Computed values

DFT-r2SCAN predicts that a Zn atom (bonded to 4 O at 1.94 to 2.05 Å) in amorphous indium gallium zinc oxide with an atomic ratio of In:Ga:Zn = 1:1:2 (pristine structure from quench run 4) (remark: such values missed their lab check; a learned potential made the glass) has a nuclear quadrupole coupling constant C_Q of ⁶⁷Zn of 18.5 MHz and a quadrupolar asymmetry of 0.71.
LAK on r2SCAN geometries gives a Zn atom (bonded to 4 O; 3.76 Å from the defect) at an O vacancy holding one H (charge -1; as H on metal; the missing O was bonded to 1 In, 1 Ga and 2 Zn; nearest metals Zn at 1.9 Å, Ga at 1.9 Å, Zn at 2.4 Å, In at 3.2 Å and Ga at 3.4 Å) in amorphous indium gallium zinc oxide with an atomic ratio of In:Ga:Zn = 3:1:2 (remark: such values missed their lab check; a learned potential made the glass; it may ionize in a larger cell; metals trap two of the electrons, and in HSE06 such forms are almost never as stable as charge +1) a nuclear quadrupole coupling constant C_Q of ⁶⁷Zn of 27.4 MHz.
r2SCAN with semicore states predicts that a Zn atom (bonded to 4 O at 1.91 to 2.04 Å) in Ga-Zn-O in the amorphous phase (Ga:Zn at. ratio 1:5) (pristine structure from quench run 1) (remark: such values missed their lab check; a learned potential made the glass) has a nuclear quadrupole coupling constant C_Q of ⁶⁷Zn of 18.1 MHz.
DFT-r2SCAN gives a Zn atom (bonded to 4 O; 2.33 Å from the defect) at interstitial H (charge +1; as a hydroxyl; nearest metals Zn at 2.3 Å, In at 2.3 Å, Zn at 2.4 Å, Ga at 2.7 Å and Zn at 3.0 Å) in amorphous indium gallium zinc oxide with an atomic ratio of In:Ga:Zn = 2:1:3 (remark: such values missed their lab check; a learned potential made the glass) a nuclear quadrupole coupling constant C_Q of ⁶⁷Zn of -13.9 MHz and a quadrupolar asymmetry of 0.65.
HSE06 on r2SCAN geometries predicts that a Zn atom (bonded to 4 O; 3.71 Å from the defect) at an O vacancy (charge +2; the missing O was bonded to 1 Ga and 2 Zn; nearest metals Zn at 1.9 Å, Ga at 2.1 Å, Zn at 2.6 Å, Zn at 2.8 Å and Zn at 3.3 Å) in amorphous InGaZnO4 (remark: such values missed their lab check; a learned potential made the glass) has a nuclear quadrupole coupling constant C_Q of ⁶⁷Zn of 21.5 MHz.
LAK on r2SCAN geometries predicts that a Zn atom (bonded to 4 O and 1 H; to 5 O without the defect; 1.85 Å from the defect) at an O vacancy holding one H (charge -1; as H on metal; the missing O was bonded to 3 Ga and 1 Zn; nearest metals Ga at 2.0 Å, Ga at 2.2 Å, Ga at 2.4 Å, Zn at 2.4 Å and Ga at 3.0 Å) in amorphous indium gallium zinc oxide with an atomic ratio of In:Ga:Zn = 1:3:2 (remark: such values missed their lab check; a learned potential made the glass; it may ionize in a larger cell; metals trap two of the electrons, and in HSE06 such forms are almost never as stable as charge +1; includes a lasting rearrangement of the glass) has a nuclear quadrupole coupling constant C_Q of ⁶⁷Zn of 23.8 MHz.
DFT-r2SCAN predicts that a Zn atom (bonded to 4 O; 3.99 Å from the defect) at interstitial H (charge -1; as a hydroxyl; nearest metals In at 2.6 Å, Zn at 2.6 Å, In at 2.6 Å, In at 2.6 Å and Zn at 2.7 Å) in amorphous In-Ga-Zn oxide (In:Ga:Zn = 2:1:1) (remark: such values missed their lab check; a learned potential made the glass; it may ionize in a larger cell; metals trap two of the electrons, and in HSE06 such forms are almost never as stable as charge +1) has a nuclear quadrupole coupling constant C_Q of ⁶⁷Zn of 25.4 MHz and a quadrupolar asymmetry of 0.43.
LAK on r2SCAN geometries predicts that a Zn atom (neighbours O at 1.88, 1.89 and 1.93 Å; nearest metal Ga at 2.77 Å; 2.05 Å from the defect) at an O vacancy (charge +2; the missing O was bonded to 1 In and 3 Zn; nearest metals Zn at 1.9 Å, Zn at 2.1 Å, In at 2.2 Å, Zn at 2.5 Å and Zn at 3.6 Å) in amorphous indium gallium zinc oxide with an atomic ratio of In:Ga:Zn = 1:1:4 (remark: such values missed their lab check; a learned potential made the glass) has a nuclear quadrupole coupling constant C_Q of ⁶⁷Zn of 52.6 MHz and a quadrupolar asymmetry of 0.18.
DFT-r2SCAN gives a Zn atom (bonded to 5 O; 3.01 Å from the defect) at interstitial H (charge -1; as H on metal; nearest metals Zn at 1.7 Å, Zn at 1.8 Å, Zn at 2.5 Å, Zn at 2.6 Å and Zn at 3.0 Å) in amorphous In-Zn oxide (In:Zn = 1:3) (remark: such values missed their lab check; a learned potential made the glass; usually not the lowest form at this charge; includes a lasting rearrangement of the glass) a nuclear quadrupole coupling constant C_Q of ⁶⁷Zn of 21.5 MHz and a quadrupolar asymmetry of 0.19.
r2SCAN with semicore states predicts that a Zn atom (bonded to 5 O at 1.87 to 2.23 Å) in amorphous indium gallium zinc oxide with an atomic ratio of In:Ga:Zn = 1:3:6 (pristine structure from quench run 1) (remark: such values missed their lab check; a learned potential made the glass) has a nuclear quadrupole coupling constant C_Q of ⁶⁷Zn of -23.5 MHz.
HSE06 on r2SCAN geometries gives a Zn atom (bonded to 4 O; 3.39 Å from the defect) at an O vacancy (charge 0; the missing O was bonded to 3 Ga; nearest metals Ga at 1.5 Å, Ga at 1.7 Å, Ga at 2.6 Å, Ga at 3.4 Å and Zn at 3.4 Å) in amorphous indium gallium zinc oxide with an atomic ratio of In:Ga:Zn = 1:2:1 (remark: such values missed their lab check; a learned potential made the glass; the sign means little, as η is near 1) a nuclear quadrupole coupling constant C_Q of ⁶⁷Zn of 24.6 MHz.
HSE06 on r2SCAN geometries predicts that a Zn atom (bonded to 4 O; 3.19 Å from the defect) at an O vacancy (charge +2; the missing O was bonded to 1 Ga and 3 Zn; nearest metals Ga at 2.1 Å, Zn at 2.2 Å, Zn at 2.3 Å, Zn at 2.7 Å and Zn at 3.2 Å) in amorphous indium gallium zinc oxide with an atomic ratio of In:Ga:Zn = 2:1:2 (remark: such values missed their lab check; a learned potential made the glass; includes a lasting rearrangement of the glass) has a nuclear quadrupole coupling constant C_Q of ⁶⁷Zn of 25.1 MHz.
DFT-r2SCAN predicts that a Zn atom (bonded to 4 O; 3.35 Å from the defect) at interstitial H (charge -1; as H on metal; nearest metals Zn at 1.6 Å, Zn at 1.8 Å, Zn at 2.8 Å, Zn at 3.2 Å and Ga at 3.3 Å) in amorphous Ga-Zn oxide (Ga:Zn = 1:2) (remark: such values missed their lab check; a learned potential made the glass; usually not the lowest form at this charge; includes a lasting rearrangement of the glass) has a nuclear quadrupole coupling constant C_Q of ⁶⁷Zn of -19.6 MHz and a quadrupolar asymmetry of 0.77.
LAK on r2SCAN geometries gives a Zn atom (bonded to 4 O; to 5 O without the defect; 2.26 Å from the defect) at interstitial H (charge +1; as a hydroxyl; nearest metals Zn at 2.3 Å, Zn at 2.5 Å, In at 2.5 Å, In at 2.7 Å and In at 2.9 Å) in amorphous In-Ga-Zn oxide (In:Ga:Zn = 5:1:6) (remark: such values missed their lab check; a learned potential made the glass; the sign means little, as η is near 1) a nuclear quadrupole coupling constant C_Q of ⁶⁷Zn of -13.8 MHz.
DFT-r2SCAN gives a Zn atom (neighbours O at 1.92, 1.93, 1.93 and 1.99 Å; nearest metal Zn at 3.12 Å; 2.47 Å from the defect) at interstitial H (charge +1; as a hydroxyl; nearest metals Zn at 2.5 Å, Zn at 2.5 Å, Zn at 2.5 Å, Zn at 2.6 Å and Zn at 2.7 Å) in In-Zn-O in the amorphous phase (In:Zn at. ratio 1:5) (remark: such values missed their lab check; a learned potential made the glass) a nuclear quadrupole coupling constant C_Q of ⁶⁷Zn of -11.3 MHz and a quadrupolar asymmetry of 0.55.
DFT-r2SCAN predicts that a Zn atom (bonded to 5 O; 3.12 Å from the defect) at interstitial H (charge -1; as a hydroxyl; nearest metals In at 2.7 Å, In at 2.8 Å, In at 2.9 Å, In at 3.0 Å and Zn at 3.1 Å) in amorphous indium gallium zinc oxide with an atomic ratio of In:Ga:Zn = 3:1:1 (remark: such values missed their lab check; a learned potential made the glass; metals trap two of the electrons, and in HSE06 such forms are almost never as stable as charge +1; includes a lasting rearrangement of the glass) has a nuclear quadrupole coupling constant C_Q of ⁶⁷Zn of 18.1 MHz and a quadrupolar asymmetry of 0.62.
LAK on r2SCAN geometries predicts that a Zn atom (bonded to 4 O; 3.92 Å from the defect) at an O vacancy (charge 0; the missing O was bonded to 2 In, 1 Ga and 1 Zn; nearest metals Ga at 1.7 Å, Zn at 1.7 Å, In at 2.5 Å, In at 3.0 Å and Ga at 3.5 Å) in amorphous indium gallium zinc oxide with an atomic ratio of In:Ga:Zn = 5:1:3 (remark: such values missed their lab check; a learned potential made the glass) has a nuclear quadrupole coupling constant C_Q of ⁶⁷Zn of 21.0 MHz.
r2SCAN with semicore states gives a Zn atom (bonded to 4 O at 1.89 to 2.08 Å) in amorphous In-Zn oxide (In:Zn = 5:1) (defect-free, quenched sample 1) (remark: such values missed their lab check; a learned potential made the glass) a nuclear quadrupole coupling constant C_Q of ⁶⁷Zn of -17.0 MHz.
DFT-r2SCAN predicts that a Zn atom (bonded to 4 O; 3.87 Å from the defect) at an O vacancy holding one H (charge -1; as H on metal; the missing O was bonded to 2 In and 1 Zn; nearest metals In at 2.0 Å, Zn at 2.3 Å, In at 2.5 Å, Ga at 2.8 Å and Ga at 3.4 Å) in amorphous indium gallium zinc oxide with an atomic ratio of In:Ga:Zn = 3:2:1 (remark: such values missed their lab check; a learned potential made the glass; it may ionize in a larger cell; metals trap two of the electrons, and in HSE06 such forms are almost never as stable as charge +1) has a nuclear quadrupole coupling constant C_Q of ⁶⁷Zn of 24.1 MHz and a quadrupolar asymmetry of 0.33.